Computed values

wurtzite gallium nitride [P6<sub>3</sub>mc, No. 186], tin–boron complex (Sn<sub>Ga</sub>–B<sub>Ga</sub>), charge +1, C1 symmetry, local vibrational mode: the highest of 7 / DFT (r2SCAN) (remark: may lie within the host's longitudinal optical band) / fraction of the mode's kinetic energy localized on the defect's B atom: 0.46 / fractional contribution to the kinetic energy of the mode from one nitrogen atom located 1.67 Å from the defect boron: 0.10 / fractional contribution to the kinetic energy of the mode from one nitrogen atom located 1.70 Å from the defect boron: 0.09 / fractional contribution to the kinetic energy of the mode from one nitrogen atom located 1.65 Å from the defect boron: 0.08 / fractional contribution to the kinetic energy of the mode from one nitrogen atom located 1.63 Å from the defect boron: 0.04 / inclination to the c axis of the motion of the boron atom in the defect: 73 °
zinc-blende indium phosphide, oxygen–beryllium complex (O<sub>P</sub>–Be<sub>In</sub>), charge +2, Cs symmetry, local vibrational mode: the 6th highest of 8 found about its light atoms / DFT (r2SCAN) / mode KE fraction on one P (1.60 Å from defect O): 0.35 / mode KE fraction on one P at 2.16 Å from defect Be (higher of 2 values): 0.14 / lesser of the fractional contributions to the mode kinetic energy from the 2 P neighbours 2.16 Å away from the Be of the defect: 0.13 / fraction of the mode's kinetic energy localized on the defect's Be atom: 0.13 / fraction of the mode's kinetic energy localized on the defect's O atom: 0.07